Calculated properties

optB88-vdW on rev-vdW-DF2 geometries run on (111) face of bare copper, ordered monolayer of the alcohol C12H26O (R-OH → RO* + ½ H2, R = dodecyl), 3.64 molecules per nm², 1 per cell (remark: not checked against measurements) finished: average reaction energy per adsorbate (uncoated surface and gas as reference, negative = favourable) = -1.60 eV